{"formula": "Ti2VAl", "sg": "Fm-3m, no. 225", "xc": "r2SCAN meta-GGA", "site moments (Ti) [μB]": -0.18, "site moments (V) [μB]": 1.95, "site moments (Al) [μB]": -0.07}
{"formula": "MnCo2Zn", "sg": "Imm2", "xc": "r2SCAN meta-GGA", "site moments (Mn) [μB]": 3.52, "site moments (Zn) [μB]": -0.06}
{"formula": "AcCmN2", "sg": "R-3m, no. 166", "xc": "r2SCAN meta-GGA", "site moments (Cm) [μB]": 6.56, "site moments (N) [μB]": -0.10}
{"formula": "EuGaSnH", "sg": "P3m1, no. 156", "xc": "r2SCAN meta-GGA", "site moments (Eu) [μB]": 6.74}
{"formula": "Zn2MnBr8", "sg": "C2/m, no. 12", "xc": "r2SCAN+U+rVV10", "site moments (Mn) [μB]": 3.86}
{"formula": "Cs3AgMn2Cl9", "sg": "P-3m1, no. 164", "xc": "r2SCAN+U+rVV10", "site moments (Ag) [μB]": -0.19, "site moments (Mn) [μB]": 4.31}
{"formula": "Mg3Ni2Ir3B", "sg": "P-62m", "xc": "r2SCAN meta-GGA", "site moments (Ni) [μB]": 0.53, "site moments (Ir) [μB]": 0.12}
{"formula": "ScNbCo2", "sg": "P4/mmm, no. 123", "xc": "r2SCAN meta-GGA", "site moments (Sc) [μB]": -0.25, "site moments (Nb) [μB]": -0.03, "site moments (Co) [μB]": 1.45}
{"formula": "Sc2MnAg", "sg": "P4/mmm, no. 123", "xc": "r2SCAN meta-GGA", "site moments (Sc) [μB]": -0.22, "site moments (Mn) [μB]": 3.94}
{"formula": "NaV2Cl8", "sg": "C2/m, no. 12", "xc": "r2SCAN+U+rVV10", "site moments (V) [μB]": 1.33}
{"formula": "MgFeIr4Ga2", "sg": "P4/mmm, no. 123", "xc": "r2SCAN meta-GGA", "site moments (Fe) [μB]": 3.39, "site moments (Ir) [μB]": 0.25}
{"formula": "CoNi4Pd3", "sg": "I4/mmm, no. 139", "xc": "r2SCAN meta-GGA", "site moments (Co) [μB]": 2.20, "site moments (Ni) [μB]": 0.92}
{"formula": "CaAg3F12", "sg": "R-3c, no. 167", "xc": "r2SCAN meta-GGA", "site moments (Ag) [μB]": 0.06}
{"formula": "Ca3MnNi8", "sg": "R3m, no. 160", "xc": "r2SCAN meta-GGA", "site moments (Mn) [μB]": 4.20}
{"formula": "Y2MnSi", "sg": "Amm2", "xc": "r2SCAN meta-GGA", "site moments (Mn) [μB]": 3.77}
{"formula": "SrInPuCl6", "sg": "P-31c, no. 163", "xc": "r2SCAN+rVV10", "site moments (Pu) [μB]": 4.71}
{"formula": "Fe2NiCu", "sg": "P4mm", "xc": "r2SCAN meta-GGA", "site moments (Ni) [μB]": 0.56, "site moments (Cu) [μB]": 0.06}
{"formula": "CrFeGe", "sg": "P-3m1, no. 164", "xc": "r2SCAN meta-GGA", "site moments (Fe) [μB]": 1.50}
{"formula": "RbAgPuCl6", "sg": "P-31c", "xc": "r2SCAN+U", "site moments (Pu) [μB]": 3.89}
{"formula": "KMnTe2", "sg": "I-4m2, no. 119", "xc": "r2SCAN+rVV10", "site moments (Mn) [μB]": 4.12, "site moments (Te) [μB]": -0.14}
{"formula": "Ba2ScSnO6", "sg": "Fm-3m, no. 225", "xc": "r2SCAN meta-GGA", "site moments (O) [μB]": 0.17}
{"formula": "VMnAlC", "sg": "P-3m1", "xc": "r2SCAN meta-GGA", "site moments (Mn) [μB]": 2.36, "site moments (Al) [μB]": -0.05}
{"formula": "Ni2Au", "sg": "Fd-3m", "xc": "r2SCAN meta-GGA", "site moments (Ni) [μB]": 0.57}
{"formula": "Cu3MoTe4", "sg": "P-43m, no. 215", "xc": "r2SCAN+rVV10", "site moments (Mo) [μB]": 0.78}
{"formula": "CrPt6Al", "sg": "P4/mmm, no. 123", "xc": "r2SCAN meta-GGA", "site moments (Cr) [μB]": 3.17}
{"formula": "BaEu2Si3O10", "sg": "P21/m", "xc": "r2SCAN meta-GGA", "site moments (Eu) [μB]": 5.92}
{"formula": "Hf3TaMn4", "sg": "P4/mmm", "xc": "r2SCAN meta-GGA", "site moments (Ta) [μB]": -0.05}
{"formula": "Co3Ni2Ir3", "sg": "C2/m, no. 12", "xc": "r2SCAN meta-GGA", "site moments (Ni) [μB]": 0.87}
{"formula": "BaCa4Mg2", "sg": "Cmmm", "xc": "r2SCAN meta-GGA", "site moments (Ba) [μB]": 0.09}
{"formula": "KUSe2Cl", "sg": "P21/m", "xc": "r2SCAN+rVV10", "site moments (U) [μB]": 1.93}
{"formula": "TlEu(CO3)2", "sg": "C2/c", "xc": "r2SCAN meta-GGA", "site moments (Eu) [μB]": 6.03}
{"formula": "Y2CrSbO7", "sg": "Imma, no. 74", "xc": "r2SCAN+U", "site moments (Cr) [μB]": 2.48}